Calculated properties

At the DFT (r2SCAN) level, tetragonal WSi2 shows an unscreened intraband plasma energy of 2.72 eV, a minimum Drude plasma frequency over polarization directions of 2.62 eV, a ħω of the lowest plasmon of 0.57 eV, an interband absorption onset energy of 1.04 eV, a width of the transparent region above the plasmon frequency of 0.47 eV and a solar absorptance of an opaque sample of 57 %. Measurements on it find a plasma energy of 1.8 eV (along c, optical).

According to DFT (r2SCAN), ScPt7Ge2 (I4/mmm) has an unscreened intraband plasma energy of 4.07 eV, a minimum Drude plasma frequency over polarization directions of 3.52 eV, a ħω of the lowest plasmon of 19.41 eV, a solar absorptance of an opaque sample of 42 %, a daylight transmittance of a 10 nm film of 15 % and a width of the hyperbolic region of 0.00 eV.

According to DFT (r2SCAN), Pd8Si2Se (C2/m) has an unscreened intraband plasma energy of 4.19 eV, a minimum Drude plasma frequency over polarization directions of 3.28 eV, a ħω of the lowest plasmon of 17.04 eV, a −ε1/ε2 at 633 nm of 0.18, a solar absorptance of an opaque sample of 40 % and a daylight transmittance of a 10 nm film of 26 %.

According to DFT (r2SCAN), LaNiP (P63/mmc) has an unscreened intraband plasma energy of 2.86 eV, a minimum Drude plasma frequency over polarization directions of 2.08 eV, a ħω of the lowest plasmon of 14.63 eV, a solar absorptance of an opaque sample of 55 %, a daylight transmittance of a 10 nm film of 32 % and a width of the hyperbolic region of 0.14 eV.